When a neutral vacancy on the Na sublattice (V_{Na}) in NaCrSe₂ (space group #164) (36-atom cell) is calculated with r2SCAN, the mean outward shift of the defect site's first shell of neighbours is 0.003 Å and the largest shift of a host atom is 0.087 Å.
When neutral antisite Cu on the Co sublattice (Cu_{Co}) in Co₃Cu₃S₈ (space group #166) (28-atom cell) is calculated with r2SCAN, the mean outward shift of the defect site's first shell of neighbours is 0.082 Å and the largest shift of a host atom is 0.104 Å.